Calculated properties

(001)-oriented polar orthorhombic ZrO$_{2}$ (space group Pca2_1) between short-circuited oxygen-terminated IrO$_{2}$(100) electrodes, 8 cation planes thick, rutile IrO2 strained to fit the film, single domain, polarization counted from cubic fluorite, polarized from bottom to top, with one O moved from the film's outermost layer into the electrode at the bottom interface, one per 80 Å², neutral cell, planes counted from the interface that the polarization points away from / r²SCAN+rVV10 (remark: not checked against measurements; an electrode reconstructed; the film didn't stay uniform, so its phase and any polarization are only the starting ones) / change in band position relative to the Fermi level in cation plane 7 on introducing the defect -0.06 eV / change in band position relative to the Fermi level in cation plane 8 on introducing the defect -0.04 eV